r2SCAN+rVV10 predicts that rubidium lead plutonium telluride (Rb<sub>2</sub>PbPuTe<sub>4</sub>) (P2/m) has an electron density of states mass of 6.3 m_e, an effective density of conduction states at 300 K of 4e+20 per cm³, a distance to the next conduction band of its spin of 0.05 eV, a hole mass of 1.5 m_e, a hole density of states mass of 2.0 m_e and an effective density of valence states at 300 K of 7.2e+19 per cm³.
r2SCAN+rVV10 predicts that barium zinc arsenide (Ba<sub>2</sub>ZnAs<sub>2</sub>) (Cmc2<sub>1</sub>) has a gap slope with pressure of 20.6 meV/GPa, a theoretical gap slope with log volume of -0.72 eV, a theoretical least direct gap slope with log volume of -1.34 eV and a hydrostatic bulk modulus of 34.9 GPa.
r²SCAN gives NbW2Mo3 (Imma) an absorption of a small sphere in water (400 to 700 nm) of 10 μm²/μm³ and an absorption of a small sphere in water (700 to 1350 nm) of 4.1 μm²/μm³.
r2SCAN shifted to the HSE06 gap gives strontium zinc tin oxide (Sr<sub>2</sub>ZnSnO<sub>5</sub>) (Cmc2<sub>1</sub>) a refractive index at long wavelengths of 1.91, an electronic permittivity of 3.63, a refractive index at 589 nm of 1.94, a birefringence at long wavelengths of 0.054, a birefringence at 589 nm of 0.055 and a Abbe number of 32.
r2SCAN+rVV10 predicts that GaC3H7S2 (P-1) has a distance to the next valence band of 0.25 eV.
r²SCAN predicts that tantalum selenide (Ta<sub>3</sub>Se<sub>4</sub>) (C2/m) has an elastic constant (C46) of 15.1 GPa.
r2SCAN+rVV10 predicts that cesium rubidium zinc phosphide (Cs<sub>2</sub>Rb<sub>2</sub>ZnP<sub>2</sub>) (R-3m) has an electrons per atom (filled shells, P 3p) of 4.7 and a band centre from the valence band top (filled shells, P 3p) of -0.92 eV.
r2SCAN+U gives Sr<sub>2</sub>Fe<sub>3</sub>Sb(PO<sub>4</sub>)<sub>6</sub> (R3) a theoretical least direct gap of 2.84 eV and a theoretical band gap with spin-orbit coupling of 2.83 eV.
r2SCAN+rVV10 predicts that Cs5AtCl4 (I4/m) has an electron density of states mass of 0.39 m_e, an effective density of conduction states at 300 K of 6e+18 per cm³, a distance to the next conduction band of 0.99 eV, a hole mass of 1.1 m_e, a hole density of states mass of 5.9 m_e and an effective density of valence states at 300 K of 3.6e+20 per cm³.
r²SCAN gives Ti<sub>6</sub>SiAs<sub>2</sub> (P-62m) an elastic constant (C11) of 268 GPa, an elastic constant (C12) of 110 GPa, an elastic constant (C13) of 86.4 GPa, an elastic constant (C33) of 232 GPa and an elastic constant (C44) of 91.9 GPa.
r²SCAN predicts that CaMg<sub>3</sub>Zn<sub>8</sub> intermetallic (P3m1) has a resistivity times mean free path along worst axis of 18.7 ×10⁻¹⁶ Ω m².
r²SCAN predicts that vanadium tin arsenide (V<sub>12</sub>Sn<sub>3</sub>As) (Pmmm) has a net moment of 0.00 μB per atom.